Crystal & Space group & System & Method & Remark & Substitution energy [eV] \\
\hline
Sc-Fe-Al compound ScFe2Al4 & #139 & Ge-on-Al substitution, 1 out of 16 & DFT-PBEsol & - & 0.02 \\
MnAl & P4/mmm & Au substituting for Al, 1 in 16 & DFT-HSE06 & doubtful: it includes the strain energy of another functional's geometry & -0.49 \\
Au-Ag-In compound Au5Ag4In6 & #8 & Zn-on-Ag substitution (site 3 of 4), 1 out of 12 & DFT-PBEsol & - & -0.51 \\
I2S2Zr & - & As-on-S substitution (site 2 of 2) in a sheet, 1 out of 12 & DFT-r2SCAN & - & 1.49 \\
niobium telluride Nb5Te4 & #87 & Y-on-Nb substitution (7-fold site), 1 out of 15 & DFT-HSE06 & doubtful: the cells may differ in a second way, such as a distortion that only some of them made, so their differences needn't come from the stated change & -1.39 \\
Al3As7Ga5Sb & #6 & In-on-Al substitution (site 1 of 3), 1 out of 6 & PET-MAD-S 1.6 (machine-learned potential) & - & 0.60 \\
La-Y-Ru compound LaYRu4 & #216 & Pt-on-Ru substitution, 1 out of 16 & DFT-PBEsol & - & -1.69 \\
cadmium mercury zinc sulfide Cd2Hg3Zn3S8 & #81 & Al-on-Zn substitution (site 1 of 2), 1 out of 6 & SevenNet-l3i5 (machine-learned potential) & - & -0.82 \\